Simulation summary

When K on Pb's site in galena (PbS) (space group Fm-3m) is calculated with r²SCAN+rVV10, the shortest K–S bond length, q = -1 is 3.05 Å and the potassium displacement from the lattice site in the -1 charge state is 0.01 Å.